formula, symmetry, case, theory, result
4H-silicon carbide, -, "complex formed by nitrogen at an interstitial site and nitrogen at an interstitial site (N_i–N_i), 4H polytype, charge 0, C1 symmetry, local vibrational mode: the highest of 5 found about its light atoms, shared by the defect's N and N", DFT (r2SCAN), E_kin(atom)/E_kin(mode) for the defect N closer to its nearest C 0.59; proportion of the vibrational mode's kinetic energy carried by the defect N with the larger separation from its closest C 0.19; fractional contribution to the mode kinetic energy from a C neighbour 1.43 Å away from the N of the defect 0.10; fractional contribution to the mode kinetic energy from a Si neighbour 1.65 Å away from the N of the defect 0.05; fractional contribution to the mode kinetic energy from a C neighbour 1.46 Å away from the N of the defect 0.04; fractional contribution to the mode kinetic energy from a Si neighbour 1.66 Å away from the N of the defect 0.02
monoclinic HfO2, P21/c, "interstitial H, charge +1, C1 symmetry, local vibrational mode: the 2nd highest of 2, a bend or wag of H across its bond to O", DFT (r2SCAN), fraction of the mode's kinetic energy localized on the defect's H atom 0.89; squared amplitude of the normalised mass-weighted eigenvector on one O atom at a distance of 0.98 Å from the defect H 0.06